DFT results

## Cu–Rb pair (neutral atoms, isolated), zero of energy at infinitely separated atoms, lowest electronic state obtained
scalar-relativistic r2SCAN results
remark: not checked against measurements
interaction energy (2 Å apart): 0.380 eV
interaction energy (2.2 Å apart): -0.672 eV
interaction energy (2.4 Å apart): -1.240 eV

## baddeleyite (ZrO2), missing Zr atom (v_Zr), overall spin moment 0 μB when the defect charge is -2, 1 μB when it is -3, metastable arrangement when it is -3
HISS results
remark: one charge is never the lowest (negative U); this method missed its lab check
transition level above valence band (-2/-3): 2.90 eV
transition level below conduction band (-2/-3): 3.24 eV

## cyclo[CH2CH2CH2CH2CH](ads) → cyclo[CH2CH2CH2CHCH](ads) + H(ads) on the Al-terminated (001) surface of θ-CuAl2
optB88-vdW//rev-vdW-DF2 results
remark: the same calculation in rev-vdW-DF2 missed its lab check
activation barrier from the adsorbed reactant: 1.00 eV

## gas-phase ion-pair formation e⁻ + Sn(tBu)(NMe2)2 → Sn(NMe2)2⁻ + tBu⁺ + e⁻
B2GP-PLYP-D3(BJ)//ωB97X-D3(BJ) results
remark: not checked against measurements
thermochemical threshold energy at 0 K: 6.86 eV